Computed values

With r2SCAN+rVV10, we obtain for cubic PbS(110) on tetragonal CuInSe2(110) a work of separation of 0.865 J/m², a shortest distance across of 2.32 Å and an interface dipole of -0.793 eV.
With r2SCAN+rVV10, we obtain for cubic ZnTe(100) on cubic CuI(100), lattice match 2 a work of separation of 1.20 J/m², a shortest distance across of 2.51 Å and an interface dipole of -0.253 eV.
Calculations on cubic AgBr(100) on orthorhombic BaZnOS(010) with r2SCAN+rVV10 yield a work of separation of 0.714 J/m², a shortest distance across of 2.44 Å and an interface dipole of -0.272 eV.
Calculations on hexagonal Sr(0001) on cubic BP(111)B with r2SCAN+rVV10 (remark: this method failed a lab check: work of separation) yield a work of separation of 2.68 J/m².